Relaxed structures from a DFT study of B on Ge's site next to Sb on Si's site in SiGe (F-43m); an ordered alloy

They can include metastable forms, forms that only their symmetry keeps from distorting, and reference structures, such as a clean host or a free molecule. Many lattices were held, and may come from another functional. Learned potentials proposed many of the starting structures, and made any amorphous part.

A supercell with the defect (1 B, 255 Ge and 256 Si atoms, charge -1), relaxed in r2SCAN:
512
Lattice="-0.0002 0 -22.1871 22.187 0 0.0002 0 -22.187 0" pbc="T T T"
Si 1.387 -20.8 -20.801
Si 6.933 -20.8 -20.801
Si 12.479 -20.801 -20.801
Si 18.025 -20.8 -20.802
Si 4.16 -18.027 -20.801
Si 9.706 -18.028 -20.801
Si 15.252 -18.028 -20.801
Si 20.8 -18.027 -20.8
Si 1.386 -15.253 -20.801
Si 6.933 -15.254 -20.801
Si 12.479 -15.254 -20.801
Si 18.026 -15.254 -20.801
Si 4.16 -12.48 -20.801
Si 9.707 -12.481 -20.802
Si 15.253 -12.48 -20.801
Si 20.8 -12.48 -20.8
Si 1.387 -9.707 -20.801
Si 6.933 -9.705 -20.802
Si 12.48 -9.707 -20.8
Si 18.027 -9.707 -20.8
Si 4.161 -6.933 -20.801
Si 9.707 -6.933 -20.801
Si 15.253 -6.933 -20.801
Si 20.8 -6.933 -20.8
Si 1.387 -4.159 -20.801
Si 6.934 -4.159 -20.801
Si 12.479 -4.16 -20.801
Si 18.027 -4.16 -20.8
Si 4.161 -1.386 -20.801
Si 9.706 -1.386 -20.801
Si 15.253 -1.387 -20.801
Si 20.801 -1.387 -20.802
Ge 0 -19.414 -19.414
Ge 5.547 -19.414 -19.413
Ge 11.093 -19.414 -19.413
Ge 16.64 -19.414 -19.413
Ge 2.774 -16.641 -19.414
Ge 8.32 -16.64 -19.413
Ge 13.866 -16.641 -19.414
Ge 19.414 -16.64 -19.413
Ge 0 -13.867 -19.414
Ge 5.547 -13.867 -19.414
Ge 11.094 -13.867 -19.413
Ge 16.64 -13.867 -19.413
Ge 2.773 -11.094 -19.414
Ge 8.32 -11.094 -19.414
Ge 13.867 -11.094 -19.414
Ge 19.414 -11.094 -19.413
Ge 0 -8.32 -19.414
Ge 5.547 -8.32 -19.413
Ge 11.093 -8.32 -19.414
Ge 16.64 -8.32 -19.414
Ge 2.774 -5.546 -19.414
Ge 8.32 -5.547 -19.414
Ge 13.867 -5.547 -19.414
Ge 19.414 -5.547 -19.413
Ge 0 -2.774 -19.414
Ge 5.547 -2.774 -19.413
Ge 11.093 -2.773 -19.413
Ge 16.64 -2.773 -19.414
Ge 2.773 0 -19.413
Ge 8.32 0 -19.413
Ge 13.867 0 -19.413
Ge 19.414 0 -19.413
Si 4.16 -20.801 -18.026
Si 9.707 -20.8 -18.026
Si 15.253 -20.8 -18.027
Si 20.801 -20.8 -18.026
Si 1.387 -18.027 -18.026
Si 6.934 -18.027 -18.026
Si 12.48 -18.027 -18.026
Si 18.027 -18.027 -18.027
Si 4.16 -15.254 -18.026
Si 9.707 -15.254 -18.027
Si 15.253 -15.254 -18.027
Si 20.8 -15.253 -18.027
Si 1.386 -12.48 -18.027
Si 6.933 -12.481 -18.026
Si 12.48 -12.48 -18.027
Si 18.027 -12.48 -18.027
Si 4.16 -9.707 -18.027
Si 9.707 -9.705 -18.026
Si 15.253 -9.707 -18.027
Si 20.8 -9.707 -18.027
Si 1.387 -6.933 -18.027
Si 6.933 -6.933 -18.027
Si 12.48 -6.933 -18.026
Si 18.027 -6.933 -18.027
Si 4.16 -4.16 -18.026
Si 9.706 -4.16 -18.026
Si 15.253 -4.16 -18.026
Si 20.8 -4.16 -18.027
Si 1.387 -1.387 -18.027
Si 6.933 -1.387 -18.026
Si 12.48 -1.386 -18.026
Si 18.025 -1.387 -18.026
Ge 2.774 -19.414 -16.638
Ge 8.319 -19.415 -16.638
Ge 13.866 -19.415 -16.639
Ge 19.413 -19.414 -16.64
Ge 0 -16.64 -16.64
Ge 5.547 -16.641 -16.638
Ge 11.092 -16.641 -16.639
Ge 16.64 -16.641 -16.64
Ge 2.773 -13.867 -16.64
Ge 8.32 -13.871 -16.636
Ge 13.866 -13.867 -16.64
Ge 19.414 -13.867 -16.64
Ge 0 -11.094 -16.64
Ge 5.547 -11.093 -16.64
Ge 11.094 -11.094 -16.64
Ge 16.64 -11.094 -16.64
Ge 2.774 -8.32 -16.64
Ge 8.32 -8.317 -16.637
Ge 13.867 -8.32 -16.64
Ge 19.414 -8.32 -16.64
Ge 0 -5.546 -16.64
Ge 5.548 -5.546 -16.639
Ge 11.094 -5.546 -16.639
Ge 16.64 -5.547 -16.64
Ge 2.774 -2.772 -16.639
Ge 8.321 -2.772 -16.638
Ge 13.866 -2.774 -16.638
Ge 19.414 -2.774 -16.64
Ge 0.004 0 -16.637
Ge 5.548 0.001 -16.638
Ge 11.092 -0.001 -16.638
Ge 16.637 0 -16.636
Si 12.478 -20.8 -15.251
Si 18.026 -20.8 -15.253
Si 4.162 -18.029 -15.251
Si 9.707 -18.028 -15.251
Si 15.253 -18.027 -15.253
Si 20.801 -18.027 -15.253
Si 1.388 -15.255 -15.253
Si 12.48 -15.254 -15.253
Si 18.027 -15.253 -15.254
Si 4.16 -12.481 -15.253
Si 9.707 -12.48 -15.253
Si 15.253 -12.48 -15.254
Si 20.8 -12.48 -15.254
Si 1.386 -9.707 -15.254
Si 6.933 -9.706 -15.253
Si 12.479 -9.706 -15.253
Si 18.027 -9.707 -15.253
Si 4.16 -6.933 -15.253
Si 15.252 -6.932 -15.253
Si 20.8 -6.933 -15.253
Si 1.387 -4.16 -15.253
Si 6.933 -4.158 -15.251
Si 12.478 -4.158 -15.251
Si 18.026 -4.159 -15.253
Si 4.161 -1.387 -15.251
Si 20.8 -1.387 -15.253
Si 1.393 -20.801 -15.247
Si 6.935 -20.802 -15.25
Si 6.934 -15.26 -15.247
Si 9.706 -6.926 -15.247
Si 9.705 -1.385 -15.25
Si 15.246 -1.386 -15.247
Ge 2.788 -22.184 -13.852
Ge 0.002 -19.414 -13.866
Ge 5.548 -19.415 -13.86
Ge 11.09 -19.417 -13.862
Ge 16.639 -19.416 -13.865
Ge 8.317 -16.655 -13.852
Ge 2.775 -16.642 -13.865
Ge 13.866 -16.642 -13.866
Ge 19.414 -16.641 -13.866
Ge 0 -13.867 -13.867
Ge 5.547 -13.869 -13.866
Ge 11.092 -13.868 -13.866
Ge 16.64 -13.867 -13.866
Ge 2.774 -11.094 -13.866
Ge 8.32 -11.094 -13.867
Ge 13.867 -11.093 -13.866
Ge 19.414 -11.094 -13.867
Ge 0.001 -8.32 -13.866
Ge 5.549 -8.319 -13.865
Ge 11.093 -8.318 -13.865
Ge 16.64 -8.32 -13.866
Ge 2.775 -5.546 -13.866
Ge 8.323 -5.532 -13.852
Ge 13.866 -5.546 -13.866
Ge 19.413 -5.546 -13.866
Ge 0.002 -2.772 -13.866
Ge 5.55 -2.77 -13.862
Ge 11.092 -2.772 -13.861
Ge 16.638 -2.773 -13.865
Ge 8.32 0 -13.858
Ge 13.852 -0.003 -13.852
Ge 19.414 0 -13.867
Si 9.707 -20.799 -12.465
Si 15.25 -20.8 -12.478
Si 20.801 -20.801 -12.48
Si 1.39 -18.029 -12.478
Si 12.479 -18.027 -12.48
Si 18.026 -18.027 -12.48
Si 4.162 -15.257 -12.478
Si 9.707 -15.256 -12.479
Si 15.253 -15.254 -12.48
Si 20.801 -15.254 -12.48
Si 1.387 -12.481 -12.48
Si 6.934 -12.481 -12.48
Si 12.48 -12.481 -12.48
Si 18.027 -12.48 -12.48
Si 4.16 -9.706 -12.48
Si 9.706 -9.706 -12.479
Si 15.253 -9.706 -12.479
Si 20.8 -9.707 -12.48
Si 1.387 -6.933 -12.48
Si 6.933 -6.93 -12.478
Si 12.478 -6.93 -12.478
Si 18.026 -6.933 -12.479
Si 4.16 -4.159 -12.48
Si 15.25 -4.158 -12.478
Si 20.801 -4.16 -12.48
Si 1.389 -1.387 -12.479
Si 6.932 -1.388 -12.465
Si 18.026 -1.386 -12.479
Si 4.193 -20.809 -12.447
Si 6.942 -18.06 -12.447
Si 9.698 -4.127 -12.448
Si 12.447 -1.378 -12.448
Ge 2.78 -19.415 -11.092
Ge 13.862 -19.417 -11.09
Ge 19.414 -19.414 -11.093
Ge 0.002 -16.641 -11.093
Ge 5.548 -16.647 -11.092
Ge 11.09 -16.645 -11.09
Ge 16.639 -16.642 -11.091
Ge 2.774 -13.869 -11.093
Ge 8.319 -13.869 -11.092
Ge 13.866 -13.869 -11.092
Ge 19.413 -13.867 -11.093
Ge 0 -11.093 -11.093
Ge 5.547 -11.094 -11.093
Ge 11.094 -11.094 -11.093
Ge 16.64 -11.094 -11.093
Ge 2.775 -8.319 -11.091
Ge 8.321 -8.318 -11.092
Ge 13.865 -8.318 -11.093
Ge 19.414 -8.32 -11.093
Ge 0.002 -5.546 -11.092
Ge 5.55 -5.542 -11.09
Ge 11.092 -5.541 -11.092
Ge 16.638 -5.545 -11.093
Ge 2.778 -2.77 -11.09
Ge 13.861 -2.772 -11.092
Ge 19.414 -2.774 -11.093
Ge 0.002 0.001 -11.092
Ge 16.638 -0.001 -11.091
Ge 5.609 -22.171 -11.032
Ge 8.304 -19.475 -11.031
Ge 8.336 -2.713 -11.033
Ge 11.033 -0.016 -11.033
Si 1.391 -20.802 -9.705
Si 12.464 -20.799 -9.708
Si 18.026 -20.8 -9.707
Si 4.193 -18.06 -9.698
Si 9.707 -18.043 -9.708
Si 15.25 -18.029 -9.707
Si 20.801 -18.027 -9.706
Si 1.393 -15.26 -9.706
Si 6.935 -15.258 -9.705
Si 12.478 -15.256 -9.707
Si 18.026 -15.254 -9.707
Si 4.16 -12.481 -9.707
Si 9.707 -12.481 -9.707
Si 15.253 -12.48 -9.707
Si 20.801 -12.481 -9.707
Si 1.387 -9.706 -9.707
Si 6.933 -9.706 -9.707
Si 12.479 -9.706 -9.706
Si 18.026 -9.705 -9.707
Si 4.162 -6.93 -9.707
Si 9.705 -6.929 -9.705
Si 15.246 -6.926 -9.706
Si 20.8 -6.933 -9.707
Si 1.389 -4.158 -9.707
Si 18.026 -4.159 -9.706
Si 6.932 -4.144 -9.708
Si 12.447 -4.127 -9.699
Si 4.176 -1.387 -9.708
Si 15.249 -1.385 -9.705
Si 20.801 -1.387 -9.707
Si 7.114 -20.981 -9.526
Si 9.528 -1.208 -9.529
Ge 5.609 -19.476 -8.336
Ge 11.033 -19.474 -8.304
Ge 0.002 -19.415 -8.321
Ge 16.638 -19.416 -8.319
Ge 2.788 -16.655 -8.323
Ge 13.852 -16.655 -8.317
Ge 8.32 -16.649 -8.32
Ge 19.414 -16.64 -8.32
Ge 0.004 -13.871 -8.32
Ge 5.548 -13.869 -8.321
Ge 11.092 -13.869 -8.319
Ge 16.637 -13.871 -8.32
Ge 2.774 -11.094 -8.32
Ge 8.32 -11.094 -8.32
Ge 13.867 -11.094 -8.32
Ge 19.414 -11.094 -8.32
Ge 0.004 -8.317 -8.32
Ge 5.549 -8.318 -8.319
Ge 11.092 -8.318 -8.321
Ge 16.637 -8.317 -8.32
Ge 2.788 -5.532 -8.317
Ge 8.32 -5.538 -8.32
Ge 13.852 -5.532 -8.323
Ge 19.414 -5.547 -8.32
Ge 0.002 -2.772 -8.319
Ge 16.638 -2.772 -8.321
Ge 5.607 -2.713 -8.304
Ge 11.032 -2.712 -8.338
Ge 2.782 0 -8.32
B 8.323 -0.003 -8.318
Ge 13.858 0 -8.32
Ge 19.414 0 -8.32
Si 9.528 -20.978 -7.112
Si 7.111 -1.208 -7.112
Si 4.176 -20.799 -6.933
Si 15.249 -20.802 -6.935
Si 20.801 -20.8 -6.933
Si 12.447 -18.059 -6.942
Si 1.389 -18.028 -6.933
Si 6.932 -18.043 -6.933
Si 18.026 -18.028 -6.934
Si 4.161 -15.256 -6.933
Si 9.705 -15.258 -6.935
Si 15.246 -15.26 -6.934
Si 20.8 -15.254 -6.933
Si 1.387 -12.48 -6.933
Si 6.933 -12.481 -6.934
Si 12.48 -12.481 -6.934
Si 18.026 -12.481 -6.933
Si 4.161 -9.706 -6.934
Si 9.706 -9.706 -6.934
Si 15.253 -9.706 -6.933
Si 20.801 -9.705 -6.933
Si 1.393 -6.926 -6.935
Si 6.935 -6.929 -6.935
Si 12.477 -6.93 -6.934
Si 18.026 -6.933 -6.933
Si 15.25 -4.157 -6.934
Si 20.801 -4.16 -6.934
Si 4.192 -4.127 -6.942
Si 9.707 -4.142 -6.933
Si 1.391 -1.385 -6.935
Si 12.462 -1.387 -6.933
Si 18.026 -1.386 -6.934
Ge 11.032 -22.169 -5.608
Ge 8.336 -19.474 -5.608
Ge 11.09 -5.541 -5.55
Ge 13.861 -2.77 -5.55
Ge 8.303 -2.712 -5.608
Ge 5.607 -0.016 -5.607
Ge 2.778 -19.417 -5.55
Ge 13.861 -19.415 -5.548
Ge 19.414 -19.414 -5.546
Ge 0.002 -16.641 -5.548
Ge 5.55 -16.645 -5.55
Ge 11.092 -16.646 -5.548
Ge 16.638 -16.642 -5.547
Ge 2.774 -13.868 -5.548
Ge 8.321 -13.869 -5.548
Ge 13.866 -13.869 -5.546
Ge 19.414 -13.867 -5.546
Ge 0 -11.094 -5.547
Ge 5.547 -11.094 -5.547
Ge 11.094 -11.094 -5.547
Ge 16.64 -11.093 -5.547
Ge 2.775 -8.318 -5.547
Ge 8.319 -8.318 -5.549
Ge 13.865 -8.319 -5.549
Ge 19.413 -8.32 -5.547
Ge 0.002 -5.546 -5.547
Ge 5.548 -5.54 -5.548
Ge 16.639 -5.545 -5.549
Ge 2.779 -2.772 -5.548
Ge 19.414 -2.773 -5.547
Ge 0.002 -0.001 -5.548
Ge 16.638 0.001 -5.549
Si 1.389 -20.8 -4.162
Si 6.932 -20.799 -4.176
Si 12.447 -20.808 -4.193
Si 18.026 -20.801 -4.161
Si 9.698 -18.059 -4.193
Si 4.16 -18.027 -4.161
Si 15.25 -18.029 -4.162
Si 20.801 -18.027 -4.16
Si 1.387 -15.254 -4.16
Si 6.933 -15.256 -4.162
Si 12.478 -15.257 -4.162
Si 18.026 -15.254 -4.161
Si 4.16 -12.481 -4.16
Si 9.706 -12.481 -4.16
Si 15.253 -12.481 -4.16
Si 20.8 -12.48 -4.16
Si 1.387 -9.706 -4.161
Si 6.934 -9.706 -4.161
Si 12.48 -9.706 -4.16
Si 18.027 -9.707 -4.16
Si 4.162 -6.93 -4.162
Si 9.706 -6.93 -4.163
Si 15.253 -6.933 -4.161
Si 20.801 -6.933 -4.16
Si 1.39 -4.158 -4.162
Si 12.479 -4.159 -4.161
Si 18.026 -4.16 -4.16
Si 6.941 -4.127 -4.193
Si 4.192 -1.378 -4.193
Si 9.707 -1.387 -4.178
Si 15.25 -1.386 -4.163
Si 20.801 -1.386 -4.16
Ge 13.852 -22.184 -2.788
Ge 0.002 -19.415 -2.774
Ge 5.55 -19.417 -2.778
Ge 11.092 -19.415 -2.78
Ge 16.638 -19.414 -2.775
Ge 8.323 -16.655 -2.788
Ge 2.775 -16.642 -2.774
Ge 13.866 -16.641 -2.774
Ge 19.413 -16.641 -2.773
Ge 0 -13.867 -2.774
Ge 5.548 -13.869 -2.774
Ge 11.094 -13.869 -2.774
Ge 16.64 -13.867 -2.773
Ge 2.774 -11.093 -2.774
Ge 8.32 -11.094 -2.773
Ge 13.867 -11.093 -2.773
Ge 19.414 -11.094 -2.773
Ge 0 -8.32 -2.773
Ge 5.547 -8.318 -2.775
Ge 11.091 -8.318 -2.775
Ge 16.639 -8.319 -2.774
Ge 2.775 -5.546 -2.774
Ge 8.317 -5.532 -2.788
Ge 13.865 -5.545 -2.775
Ge 19.413 -5.547 -2.773
Ge 0.002 -2.774 -2.774
Ge 5.548 -2.772 -2.78
Ge 11.09 -2.77 -2.778
Ge 16.639 -2.771 -2.775
Ge 2.788 -0.003 -2.788
Ge 8.32 0 -2.782
Ge 19.414 0 -2.773
Si 4.162 -20.8 -1.39
Si 9.705 -20.802 -1.391
Si 15.246 -20.801 -1.394
Si 20.8 -20.8 -1.387
Si 1.387 -18.027 -1.387
Si 6.933 -18.029 -1.39
Si 12.478 -18.029 -1.39
Si 18.026 -18.028 -1.387
Si 4.161 -15.254 -1.387
Si 9.706 -15.26 -1.394
Si 15.252 -15.254 -1.388
Si 20.8 -15.254 -1.387
Si 1.387 -12.48 -1.387
Si 6.933 -12.48 -1.387
Si 12.48 -12.481 -1.387
Si 18.027 -12.48 -1.387
Si 4.161 -9.706 -1.388
Si 9.707 -9.706 -1.387
Si 15.253 -9.706 -1.387
Si 20.8 -9.707 -1.387
Si 1.388 -6.932 -1.388
Si 6.934 -6.926 -1.394
Si 12.479 -6.933 -1.387
Si 18.026 -6.933 -1.387
Si 4.162 -4.158 -1.39
Si 9.706 -4.157 -1.39
Si 15.253 -4.159 -1.387
Si 20.801 -4.16 -1.387
Si 1.393 -1.386 -1.394
Si 6.935 -1.385 -1.391
Si 12.478 -1.386 -1.39
Si 18.026 -1.387 -1.387
Ge 2.775 -19.416 -0.001
Ge 8.321 -19.416 -0.002
Ge 13.865 -19.414 -0.002
Ge 19.414 -19.414 0
Ge 0.001 -16.641 0
Ge 5.549 -16.642 -0.001
Ge 11.093 -16.642 -0.002
Ge 16.64 -16.641 0
Ge 2.774 -13.867 0
Ge 8.32 -13.871 -0.004
Ge 13.867 -13.867 0
Ge 19.414 -13.867 0
Ge 0 -11.094 0
Ge 5.547 -11.094 0
Ge 11.094 -11.093 0
Ge 16.64 -11.093 0
Ge 2.774 -8.32 0
Ge 8.32 -8.317 -0.003
Ge 13.866 -8.319 -0.001
Ge 19.414 -8.32 0
Ge 0.001 -5.547 0
Ge 5.547 -5.545 -0.002
Ge 11.091 -5.545 -0.002
Ge 16.64 -5.546 -0.001
Ge 2.775 -2.773 -0.002
Ge 8.319 -2.771 -0.002
Ge 13.865 -2.771 -0.002
Ge 19.413 -2.773 0
Ge 0.004 0 -0.004
Ge 5.549 -0.001 -0.002
Ge 11.092 0.001 -0.002
Ge 16.637 0 -0.003
